Calculated properties

PdSeO4 (palladium selenate) [C2/c, no. 15], palladium-site silver, with 25% silver by PBE -> net spin moment of the cell 1 μB, largest spin moment on one atom 0.394 μB
BaSrZrRuO6 [Pmmm, no. 47] by LDA -> density of states within about 0.4 eV of the Fermi level 0.424 states/eV per atom, spin polarisation near the Fermi level -1.94 %, largest spin moment on one atom 0.262 μB
face-centered cubic zirconium(001) surface, d_slab = 9.1 Å by r²SCAN -> density of states within about 0.2 eV of the Fermi level 1.977 states/eV per atom
ZrTaC2 [R-3m, no. 166] by LDA (remark: doubtful: it includes the strain energy of another functional's geometry) -> energy of formation -0.9 eV/atom
Hf2TaNbN4 [P-6m2, no. 187], hafnium-site tin, 1/8 substitution by r²SCAN -> lattice constant a 3.040 Å, lattice constant c 11.20 Å, mean distance from the doped site to its 6 nearest neighbours 2.396 Å, change in volume per atom 1.480 %
CaGeSi [Cm, no. 8], silicon-site zinc, 1/12 substitution by PBE (remark: doubtful: the average over energy may be far from the value at the Fermi level itself, and can even change the other way) -> density of states within about 0.4 eV of the Fermi level 0.195 states/eV per atom
BiSb3S3Te3 [Cm], sheet, 1 layer by r²SCAN (remark: doubtful) -> electron affinity 4.6 eV
Hg4SeTe3 [Cm, no. 8] by Stillinger-Weber (force field) -> bulk modulus 44 GPa
SrAu2As2 [P4/nmm, no. 129] by PET-OMAD-S (machine-learned potential) -> energy of formation -0.5 eV/atom
TiCo(110) surface [Pm-3m, no. 221], d_slab = 4.2 Å by PBEsol (remark: doubtful) -> mean distance to the nearest neighbour 2.358 Å, distance between the film's outermost nuclei 2.134 Å, shortest distance between two atoms 2.358 Å
SnSi3(11-20) surface [R3m, no. 160], H-terminated 8.1 Å slab by PBE -> calculated smallest direct gap 1.184 eV
B2 cobalt aluminide(110) surface [Pm-3m, no. 221], d_slab = 12.0 Å by PBE -> density of states within about 0.2 eV of the Fermi level 0.510 states/eV per atom